Si(100)-(2×1), with one NH2 and one H on each dimer, and every NH2 on the same side of the row, loss peak (mostly the symmetric N-H stretch of NH2 bonded to Si) in the infrared difference spectrum (after less before, reacting groups only, field normal to the surface, 20 cm-1 line width) of the step N-H* + HfCl4 → N-HfCl3* + HCl, 1.2 nm² cell
functional: r²SCAN+rVV10
remark: not checked against measurements; this method's intensities are noisy on Si and Ge, and weak ones by twofold or more; the product may have lower forms
IR intensity loss per cell (equivalent single line of the same peak height): 16 km/mol

β-Si3N4(0001) with 6.0 NH2 and 6.0 NH per nm², loss peak (mostly the bend of NH bonded to two Si) in the infrared difference spectrum (after less before, reacting groups only, field normal to the surface, 20 cm-1 line width) of the step N-H* + MoCl5 → N-MoCl4* + HCl, 1.5 nm² cell
functional: r²SCAN+rVV10
remark: not checked against measurements; the product may have lower forms
IR intensity loss per cell (equivalent single line of the same peak height): 23 km/mol